Calculated properties

the dissociation of RuO(acac)* into Ru(acac)* and O* on Ru(10-11) (acac: acetylacetonate) was studied in r²SCAN+rVV10//rev-vdW-DF2 (remark: the same calculation in rev-vdW-DF2 missed its lab check), where its activation barrier relative to the adsorbed reactant equals 0.42 eV.
ligand loss from Nb(N(CH3)2)5* to give Nb(N(CH3)2)4* and N(CH3)2* on silicon-terminated NbSi2(10-12) was studied in optB88-vdW//rev-vdW-DF2 (remark: the same calculation in rev-vdW-DF2 missed its lab check; an earlier saddle may be higher), where its activation barrier relative to the adsorbed reactant equals 0.28 eV and its transition-state level on the energy profile, with the gas-phase reactant as zero equals -0.89 eV.
loss of one O atom from adsorbed CH3CCC(CH3)O to the surface, forming CH3CCCCH3* and O*, on Al-terminated RuAl(100) was studied in RPBE//rev-vdW-DF2, where its activation barrier relative to the adsorbed reactant equals 1.37 eV and its transition-state level on the energy profile, with the gas-phase reactant as zero equals -0.53 eV.
Within rev-vdW-DF2, the surface step CH2NH2(ads) → CH2(ads) + NH2(ads) on CsCl-structured RuSi(110) with mixed Ru/Si termination (remark: this method missed its lab check; the barrier may be too low, as DFT didn't follow the whole path) is found to have an activation barrier relative to the adsorbed reactant of 1.31 eV.